Computed values

Compound & Theory & Remark & Result \\
\hline
substitutional nitrogen impurity (N_O) in an amorphous oxide of Ga and Zn in the atomic ratio 1:2 & HSE06 (relaxed in HSE06) & a learned potential made the glass; not checked against measurements, and a related check on crystals missed & width (standard deviation) of the distribution over sites of V_O filling energies (from half a molecule of N₂, charge going from 0 to -1, EF = E_CBM) 0.44 eV; width (standard deviation) of the distribution over sites of V_O filling energies (from half a molecule of N₂, charge going from +2 to -1, EF = E_CBM) 0.66 eV \\
substitutional fluorine impurity (F_O) in amorphous In-Ga-Zn-O of composition In:Ga:Zn = 1:3:2 & HSE & a learned potential made the glass; not checked against measurements; the sites that gave a value needn't be typical & width (standard deviation) of the distribution over sites of V_O filling energies (from half a molecule of F₂, charge going from 0 to +1, EF = E_CBM) 0.35 eV \\